{"formula": "rutile GeO2", "sg": "P42/mnm", "case": "H_i-N_O pair, charge +1, Cs symmetry, atom: the defect's H, with 1 O as neighbours", "xc": "r²SCAN", "highest single-atom vibrational wavenumber with all other atoms frozen [cm-1]": 3207, "Einstein wavenumber along the intermediate principal axis (all other atoms fixed) [cm-1]": 1259, "lowest principal Einstein frequency of the atom with the rest of the lattice held fixed [cm-1]": 889}
{"formula": "Co(0001) surface reaction Co(acac)3* → Co(CH3C(O)CHC(CH2)O)(acac)2* + H*", "case": "acac: acetylacetonate", "xc": "RPBE//rev-vdW-DF2", "remark": "this method puts whole depositions too far uphill", "reaction energy at infinite separation of the adsorbed species [eV]": -0.10}
{"formula": "amorphous Ga-Zn mixed oxide with a molar Ga-to-Zn ratio of 1:2", "case": "O atom (bonded to 4 Zn at 1.95 to 2.01 Å), pristine structure from quench run 5", "xc": "HSE06 on r2SCAN geometries", "remark": "such values missed their lab check; a learned potential made the glass", "nuclear quadrupole coupling constant C_Q of ¹⁷O [MHz]": 1.99}
{"formula": "H-terminated Ge(111) except at the reaction site", "case": "reaction CH3* + H* → CH4(g) (recombinative desorption) at two neighbouring top atoms (Ge-CH3 and Sn-H), in-plane supercell area 1.25 nm²", "xc": "rev-vdW-DF2//r2SCAN+rVV10", "remark": "r2SCAN+rVV10 missed its lab check on barriers", "activation energy [eV]": 1.98, "barrier for the back reaction of the adsorbed products [eV]": 1.67}
{"formula": "aqueous conversion of [CoBr(H2O)5]²⁺ (octahedral, singlet) to [CoBr(H2O)5]²⁺ (octahedral, quintet)", "xc": "r2SCAN-D4/SMD//B3LYP-D4 with no outer waters", "remark": "not checked against measurements; a species may have a lower form", "standard Gibbs free energy change at 25 °C [kJ/mol]": 11.8}
{"formula": "Hf2Si2O5N2 in the amorphous state", "case": "one H2O molecule", "xc": "transition-state theory on rev-vdW-DF2 on r2SCAN+rVV10 geometries", "remark": "not checked against measurements; a learned potential made the glass; may hold only below about 10^-5 Pa; for the intact gas, which may also react with the glass; may be too low, as a cell with no path isn't counted; uncertain by an order of magnitude or more; a real film may be far more permeable; in some cells the gas reacts beyond the saddle, or a lower path may be missing", "decadic logarithm of the gas permeability coefficient in mol/(m s Pa), low-concentration limit, 25 °C, median of 4 model cells": -49.3}
{"formula": "bare TiN(100)", "case": "surface Ti atom (bonded to 5 N, and to O of the adsorbate; 0.1 Å below the adsorbate-free surface's top heavy atom; one of 3 alike) beside intact adsorbed Si(nPr)(OMe)3, coverage 0.56 per nm²", "xc": "PBEsol ΔSCF on r2SCAN+rVV10 geometries", "remark": "its lab check passed, but had no case like this", "titanium 2p3/2 core-electron binding energy shift (ΔCEBE) from the same level in the substrate [eV]": 0.13}
{"formula": "OH-terminated amorphous SiO2 (4.1 OH nm⁻²)", "case": "band of the bend of OH bonded to Si (mixed with the motion of the slab's own bonds; the 3rd highest in wavenumber of 3 such; one mode per cell) at the reacting site before the step O-H* + SiMe2(NMe2)2 → O-SiMe(NMe2)2* + CH4, 1.5 nm² per periodic cell", "xc": "r2SCAN+rVV10", "remark": "not checked against measurements; one small patch, and a learned potential made the glass; less sure, as it couples to atoms that were held", "IR band intensity per simulation cell (electric field along the surface normal) [km/mol]": 14}